First-principles data

We ran TPSS on Mg5S4Se (R3m) (remark: doubtful: it includes the strain energy of another functional's geometry) and found that its E_f is -1.5 eV atom⁻¹.

We ran HSE12s on Nb₂O₈PbSr (C2/m, #12) and found that its theoretical band gap is 4.7 eV.